Computed values

Formula; Symmetry; Functional; Remark; Result
GaCdSbS; R3m, rhombohedral; r2SCAN+rVV10 and r2SCAN; signs depend on the cell's orientation; "piezoelectric strain tensor component d15 0.7 pC/N; piezoelectric strain tensor component d22 -0.1 pC/N; piezoelectric strain tensor component d31 -0.1 pC/N; piezoelectric strain tensor component d33 -2.0 pC/N"
PKU-5 (Al4B6O15); -; DFT-r2SCAN; signs depend on the cell's orientation; "piezoelectric strain tensor component d11 0.2 pC/N; piezoelectric strain tensor component d14 0.4 pC/N; piezoelectric strain tensor component d15 0.3 pC/N; piezoelectric strain tensor component d22 -1.3 pC/N; piezoelectric strain tensor component d31 -0.2 pC/N; piezoelectric strain tensor component d33 0.2 pC/N"
Pb2O(CO3); P212121; DFT-r2SCAN; signs depend on the cell's orientation; "piezoelectric strain tensor component d14 9.4 pC/N; piezoelectric strain tensor component d25 1.2 pC/N; piezoelectric strain tensor component d36 -9.2 pC/N"
AgMgInSe3; Cm; r2SCAN+rVV10 and r2SCAN; signs depend on the cell's orientation; "piezoelectric strain tensor component d11 6.2 pC/N; piezoelectric strain tensor component d12 -2.4 pC/N; piezoelectric strain tensor component d13 -4.0 pC/N; piezoelectric strain tensor component d15 -3.9 pC/N; piezoelectric strain tensor component d24 5.9 pC/N; piezoelectric strain tensor component d26 -6.4 pC/N"
Mn9Zn3O16; P-4m2, tetragonal; r2SCAN+U and HSE06; signs depend on the cell's orientation; "piezoelectric strain tensor component d15 1.3 pC/N; piezoelectric strain tensor component d31 0.3 pC/N"
TiFeO3; Cc, monoclinic; r2SCAN+U and HSE06; signs depend on the cell's orientation; "piezoelectric strain tensor component d11 11.2 pC/N; piezoelectric strain tensor component d12 -8.8 pC/N; piezoelectric strain tensor component d13 -0.8 pC/N; piezoelectric strain tensor component d15 42.0 pC/N; piezoelectric strain tensor component d24 38.4 pC/N; piezoelectric strain tensor component d26 -12.7 pC/N"
InB5O8(OH)2; C2; DFT-r2SCAN; signs depend on the cell's orientation; "piezoelectric strain tensor component d34 -0.4 pC/N; piezoelectric strain tensor component d36 -1.5 pC/N"
GeSiON2; Cm, monoclinic; DFT-r2SCAN; signs depend on the cell's orientation; "piezoelectric strain tensor component d11 -0.7 pC/N; piezoelectric strain tensor component d12 0.8 pC/N; piezoelectric strain tensor component d13 -0.3 pC/N; piezoelectric strain tensor component d15 -1.1 pC/N; piezoelectric strain tensor component d24 -4.3 pC/N; piezoelectric strain tensor component d26 2.3 pC/N"
Bi2TeS2; R3m; r2SCAN+rVV10 and r2SCAN; signs depend on the cell's orientation; "piezoelectric strain tensor component d15 -36.7 pC/N; piezoelectric strain tensor component d22 11.0 pC/N; piezoelectric strain tensor component d31 0.6 pC/N; piezoelectric strain tensor component d33 -17.4 pC/N"
Ag2BaGeSe3S; P1, triclinic; r2SCAN+rVV10 and r2SCAN; signs depend on the cell's orientation; "piezoelectric strain tensor component d31 3.0 pC/N; piezoelectric strain tensor component d32 -3.4 pC/N; piezoelectric strain tensor component d33 -1.1 pC/N; piezoelectric strain tensor component d34 -0.7 pC/N; piezoelectric strain tensor component d35 3.4 pC/N; piezoelectric strain tensor component d36 1.5 pC/N"
CdMgSe2; Cm, monoclinic; r2SCAN+rVV10 and r2SCAN; signs depend on the cell's orientation; "piezoelectric strain tensor component d11 -5.2 pC/N; piezoelectric strain tensor component d12 2.5 pC/N; piezoelectric strain tensor component d13 2.7 pC/N; piezoelectric strain tensor component d15 -4.5 pC/N; piezoelectric strain tensor component d24 8.6 pC/N; piezoelectric strain tensor component d26 4.4 pC/N"
GaCd2AgSe2S2; Cm, monoclinic; r2SCAN+rVV10 and r2SCAN; signs depend on the cell's orientation; "piezoelectric strain tensor component d11 3.3 pC/N; piezoelectric strain tensor component d12 3.5 pC/N; piezoelectric strain tensor component d13 -4.3 pC/N; piezoelectric strain tensor component d15 -11.1 pC/N; piezoelectric strain tensor component d24 -2.6 pC/N; piezoelectric strain tensor component d26 19.2 pC/N"